Calculated properties

When the neutral P interstitial in tantalum diarsenide (TaAs2) (No. 12) (in the arsenic-rich limit, using a cell of 36 atoms) is calculated with HSE06 (remark: doubtful: it includes the strain energy of another functional's geometry), the formation enthalpy is 4.68 eV.